Computed values

Crystal, Space group, Theory, Energy of mixing from GaP and GaSb in the F-43m structure [meV/atom]
Ga2SbP, "P-4m2, no. 115", HSE, 77.61